Calculated properties

When Ba3Cd2O4Br2 in #139 is calculated with HSE06, the energy of formation is -1.99 eV/atom. We ran PBE0 on K2LiInF6 in #164 and found that its energy of formation is -2.82 eV/atom. When Li2CdSiS4 in #31 is calculated with HSEsol, the energy of formation is -1.10 eV/atom. We ran r2SCAN on CsRh2As2 in I4/mmm and found that its energy of formation is -0.73 eV/atom. We ran r2SCAN on Tl3CrS4 in I-43m and found that its energy of formation is -0.54 eV/atom. When ScRuZn6 in #225 is calculated with PBE, the energy of formation is -0.09 eV/atom. When RbAuI2 in #140 is calculated with HSE06, the energy of formation is -0.92 eV/atom. When Ca2TcO4 in #55 is calculated with r2SCAN, the energy of formation is -2.63 eV/atom. When La7Se8 in #225 is calculated with r2SCAN, the energy of formation is -2.27 eV/atom. We ran r2SCAN on NaPt3O4 in #223 and found that its energy of formation is -0.91 eV/atom. We ran r²SCAN+U on Sr4Mn4O11 in #38 and found that its energy of formation is -2.56 eV/atom. We ran HSE06+D3 on B3SeS4 in P21/m and found that its energy of formation is -0.38 eV/atom. When BaSbCl in #62 is calculated with PBE, the energy of formation is -1.69 eV/atom. When NbNS in #156 is calculated with r²SCAN+rVV10, the energy of formation is -1.03 eV/atom. When WOF3 in #136 is calculated with r²SCAN+rVV10, the energy of formation is -2.58 eV/atom. We ran r2SCAN on SrFe4O7 in #149 and found that its energy of formation is -1.94 eV/atom.